First-principles data

Formula	Symmetry	System	Functional	Result
monoclinic YZr3S6	No. 12	start: r²SCAN	G0W0@r2SCAN	hot-electron lifetime at 2 eV (G0W0) 2.7 fs; single-shot GW inelastic MFP of excited electrons at 2 eV 0.8 nm; single-shot GW inelastic MFP of excited electrons at 5 eV 0.5 nm
cubic Ti3Pd2CuO	No. 227	start: r²SCAN	G0W0@r2SCAN	hot-electron lifetime at 2 eV (G0W0) 2.3 fs; single-shot GW inelastic MFP of excited electrons at 2 eV 0.2 nm; G0W0 hole lifetime at 2 eV 6.9 fs; hot-hole inelastic mean free path λh at 2 eV from one-shot GW 0.7 nm; single-shot GW inelastic MFP of excited electrons at 5 eV 0.3 nm